DFT results

Compound	Symmetry	System	Method	Strain energy Es [meV/atom]	Uniaxial stress (tension positive) [GPa]
monoclinic ordered MgSe0.125S0.125Te0.75	#6	-2% [010] uniaxial strain	PBEsol	1.380	-0.723